Simulation summary

MgIn2S2Te2 (space group C2) was studied in DFT-r2SCAN, where its volume per atom equals 30.9 Å³/atom. monoclinic BiSbTi₄O₁₁ (space group #8) was studied in DFT (LDA), where its volume per atom equals 11.7 Å³/atom. Within HSEsol, cubic Ru-Pt compound Ru₃Pt (space group #221) is found to have a volume per atom of 13.4 Å³/atom. GaAlN2 (space group P3m1) was studied in BEEF-vdW, where its volume per atom equals 11.3 Å³/atom. monoclinic ordered Mo₀.₂₅W₀.₇₅O₃ (space group #8) was studied in PBE0, where its volume per atom equals 13.9 Å³/atom. AgAlSeS (space group Cc) was studied in rev-vdW-DF2, where its volume per atom equals 23.0 Å³/atom. Within DFT-HSE06, tetragonal Co-Zn compound Co₃Zn (space group #123) is found to have a volume per atom of 12.1 Å³/atom. rhombohedral TaNbCN (space group #160) was studied in DFT-HSE06, where its volume per atom equals 10.9 Å³/atom. Within rev-vdW-DF2, IrTeI (space group P3m1) is found to have a volume per atom of 27.5 Å³/atom. Within HISS, tetragonal Ta-V-Sn compound TaVSn₂ (space group #107) (external pressure of 1 GPa) is found to have a volume per atom of 20.3 Å³/atom. monoclinic Ti-Ta-Al compound TiTaAl₂ (space group #10) was studied in DFT-PBEsol, where its volume per atom equals 16.5 Å³/atom. cubic Co₃Ge (cobalt germanide) (space group #221) was studied in TPSS, where its volume per atom equals 11.1 Å³/atom. hexagonal Au-Zn compound AuZn₅ (space group #189) was studied in DFT-HSE06, where its volume per atom equals 15.1 Å³/atom. Within LC-ωPBE, cubic BaSrSi (barium strontium silicide) (space group #216) is found to have a volume per atom of 39.6 Å³/atom. Within DFT-PBEsol, Ga5PAsSb3 (space group R3m) (-0.8% biaxial strain in the (10-10) plane) is found to have a volume per atom of 25.4 Å³/atom. Within DFT-HSE06, YMnRuSi2 (space group I-4m2) is found to have a volume per atom of 16.4 Å³/atom. Within HISS, Sr4GeTeI2 (space group P2/m) (+1.5% uniaxial strain along [100]) is found to have a volume per atom of 39.2 Å³/atom. Within DFT-r2SCAN, Ge2SiN4 (space group Imma) (-2.25% biaxial strain in the (001) plane) is found to have a volume per atom of 9.1 Å³/atom. tetragonal Hf-Zr-Rh compound Hf₂ZrRh (space group #123) ([110] axis strained uniaxially by +0.8%) was studied in HSEsol+SOC, where its volume per atom equals 19.3 Å³/atom. Within DFT-PBEsol, tetragonal Ni-Co compound NiCo₄ (space group #87) is found to have a volume per atom of 10.4 Å³/atom. Within PET-MAD-S 1.6 (machine-learned potential), tetragonal La-Zn-In compound La₃ZnIn₂ (space group #123) (under biaxial strain of +0.75% in the (001) plane) is found to have a volume per atom of 28.9 Å³/atom. tetragonal CuAg₂SnSe₄ (copper silver tin selenide) (space group #82) was studied in PET-OMat-S (machine-learned potential), where its volume per atom equals 26.2 Å³/atom. tetragonal LaNiO₂ (lanthanum nickel oxide) (space group #123) was studied in DFT-r2SCAN (remark: doubtful), where its volume per atom equals 13.1 Å³/atom. trigonal HfSi₅C₄Ge₂ (space group #156) was studied in DFT-HSE06, where its volume per atom equals 14.1 Å³/atom.